Computed values

Formula	Space group	Theory	Longitudinal elastic constant supplied to AMSET [GPa]
MoSe2	No. 160	strained cells' stresses (r2SCAN+rVV10)	95